First-principles data

Q: What does WC give for the (11-20) face of MgLaNi2Si2 (P-3m1, #164) (8.2 Å film)?
A: The density of states within about 0.2 eV of the Fermi level is 0.780 states/eV per atom.

Q: What does vdW-DF-C09 give for a (001)-oriented film of Fe2Ir5Ni2 (about 11 Å thick (on the ordered crystal's own axes)) (remark: not the ground state)?
A: The density of states within about 0.2 eV of the Fermi level is 1.235 states/eV per atom, the spin polarisation near the Fermi level is 0.51 % and the largest spin moment on one atom is 2.853 μB.

Q: What does DFT (PBEsol) give for the (110) surface of Y4PtIn3 (P4/mmm) (5.0 Å film)?
A: The density of states within about 0.2 eV of the Fermi level is 1.034 states/eV per atom.

Q: What does r²SCAN+D3(BJ) give for the (10-10) surface of ZrTa2 (P63/mmc) (9.6 Å film)?
A: The density of states within about 0.2 eV of the Fermi level is 1.254 states/eV per atom.